HISS gives the neutral titanium vacancy (V(Ti)) (site 1 of 2) in hexagonal zinc lead titanium nitride (ZnPbTi4N2) (space group #187) (supercell of 32 atoms) a density of states within about 0.4 eV of the Fermi energy of 0.418 states/eV per atom.
r2SCAN gives a tantalum-on-titanium substitution (Ta(Ti)) in tetragonal intermetallic TiCoPtAl (space group #119) (sublattice concentration 1/8) (remark: doubtful: the average over energy may be far from the value at the Fermi level itself, and can even change the other way) a density of states within about 0.4 eV of the Fermi energy of 0.672 states/eV per atom.
HSE12 gives Cu substituting for Au in Fe2RhAu (space group P4/mmm) (1 in 8) (remark: doubtful: the cells may be in different spin or electronic states, so their differences needn't come from the stated change) a density of states within about 0.4 eV of the Fermi energy of 0.269 states/eV per atom, a spin polarisation of the electronic states near the Fermi level of -46.20 %, a cell spin magnetic moment of 61.26 μB and a largest single-site spin moment (m_max) of 3.606 μB.
HSE06 predicts that the neutral gallium vacancy (V(Ga)) (site 2 of 3) in tetragonal intermetallic La2Cu3Ga4Al (space group #115) (supercell of 30 atoms) has a density of states within about 0.4 eV of the Fermi energy of 0.417 states/eV per atom.
PBEsol predicts that a titanium-on-tungsten substitution (Ti(W)) in cubic intermetallic WMn4Ru (space group #216) (sublattice concentration 1/4) (remark: doubtful: the average over energy may be far from the value at the Fermi level itself, and can even change the other way) has a density of states within about 0.4 eV of the Fermi energy of 1.151 states/eV per atom.
r2SCAN+SOC predicts that a hafnium-on-lanthanum substitution (Hf(La)) (4-fold site) in rhombohedral intermetallic La3Rh2 (space group #148) (sublattice concentration 1/18) has a density of states within about 0.4 eV of the Fermi energy of 0.794 states/eV per atom.
r2SCAN gives a neutral zirconium-on-copper antisite defect (Zr(Cu)) in cubic intermetallic ZrRh2Cu (space group #225) (supercell of 32 atoms) a density of states within about 0.4 eV of the Fermi energy of 0.443 states/eV per atom.
WC gives a neutral Sc-on-V antisite in ScV4Al8 (space group I4/mmm) (26-atom cell) (remark: doubtful) a density of states within about 0.4 eV of the Fermi energy of 0.740 states/eV per atom, a spin polarisation of the electronic states near the Fermi level of -3.29 %, a cell spin magnetic moment of 2.005 μB and a largest single-site spin moment (m_max) of 1.091 μB.
HSE03 gives a cadmium-on-bismuth substitution (Cd(Bi)) in cubic intermetallic Y4Bi3 (space group #220) (sublattice concentration 1/12) a density of states within about 0.4 eV of the Fermi energy of 0.850 states/eV per atom.
PBEsol predicts that the neutral ruthenium vacancy (V(Ru)) (next to 3 Al, 3 Ni, 3 Ru and 5 Ti) in trigonal intermetallic Ti2Ru2NiAl (space group #156) (supercell of 36 atoms) has a density of states within about 0.4 eV of the Fermi energy of 0.683 states/eV per atom.
r2SCAN predicts that a magnesium-on-titanium substitution (Mg(Ti)) (site 3 of 3) in tetragonal intermetallic Ti5Ir3 (space group #123) (sublattice concentration 1/20) has a density of states within about 0.4 eV of the Fermi energy of 0.705 states/eV per atom.
GAM gives rhombohedral intermetallic FeGa (space group #166) a density of states within about 0.4 eV of the Fermi energy of 0.566 states/eV per atom, a spin polarisation of the electronic states near the Fermi level of -62.81 % and a largest single-site spin moment (m_max) of 2.543 μB.
HSE06 gives the neutral lanthanum vacancy (V(La)) in tetragonal BCo2LaP (space group #107) (supercell of 25 atoms) a density of states within about 0.4 eV of the Fermi energy of 0.312 states/eV per atom.
r2SCAN+SOC gives a copper-on-germanium substitution (Cu(Ge)) in trigonal calcium zinc aluminum germanide (Ca3ZnAl3Ge2) (space group #157) (sublattice concentration 1/6) a density of states within about 0.4 eV of the Fermi energy of 0.309 states/eV per atom.
OFR2 predicts that the neutral hafnium vacancy (V(Hf)) (8-fold site) in trigonal intermetallic Hf2CoCu3Al2 (space group #156) (supercell of 32 atoms) has a density of states within about 0.4 eV of the Fermi energy of 0.544 states/eV per atom.
BEEF-vdW predicts that cubic intermetallic MgTiAuAg (space group #216) has a density of states within about 0.4 eV of the Fermi energy of 0.652 states/eV per atom.
PBEsol predicts that the neutral sulfur vacancy (V(S)) in rhombohedral La4STe3 (space group #166) (supercell of 32 atoms) has a density of states within about 0.4 eV of the Fermi energy of 0.679 states/eV per atom.
HSE12s gives a sulfur-on-selenium substitution (S(Se)) (site 1 of 3) in monoclinic tantalum selenide (Ta5Se8) (space group #12) (sublattice concentration 1/16) a density of states within about 0.4 eV of the Fermi energy of 0.376 states/eV per atom.
HSE12s predicts that a neutral nickel-on-cobalt antisite defect (Ni(Co)) (next to 4 Co, 2 Ir and 6 Ni) in orthorhombic intermetallic IrCo6Ni5 (space group #65) (supercell of 36 atoms) (remark: doubtful: the cells may be in different spin or electronic states, so their differences needn't come from the stated change) has a density of states within about 0.4 eV of the Fermi energy of 0.254 states/eV per atom, a spin polarisation of the electronic states near the Fermi level of -26.30 %, a cell spin magnetic moment of 52.91 μB and a largest single-site spin moment (m_max) of 2.379 μB.
r2SCAN+rVV10 predicts that an indium-on-tin substitution (In(Sn)) in trigonal NbS2Se2Sn (space group #164) (sublattice concentration 1/4) has a density of states within about 0.4 eV of the Fermi energy of 0.371 states/eV per atom.
HSE06 gives a tin-on-palladium substitution (Sn(Pd)) in FeSi-type AlPd (sublattice concentration 1/32) a density of states within about 0.4 eV of the Fermi energy of 0.122 states/eV per atom.
LDA gives a beryllium-on-platinum substitution (Be(Pt)) in A15 PtTi3 (sublattice concentration 1/8) a density of states within about 0.4 eV of the Fermi energy of 1.260 states/eV per atom.
vdW-DF2 predicts that orthorhombic intermetallic Hf2ZrFe (space group #36) has a density of states within about 0.4 eV of the Fermi energy of 1.221 states/eV per atom.
PBEsol predicts that the neutral palladium vacancy (V(Pd)) in cubic cobalt palladium nitride (Co3PdN) (space group #221) (supercell of 40 atoms) has a density of states within about 0.4 eV of the Fermi energy of 1.113 states/eV per atom, a spin polarisation of the electronic states near the Fermi level of -54.67 %, a cell spin magnetic moment of 38.98 μB and a largest single-site spin moment (m_max) of 1.501 μB.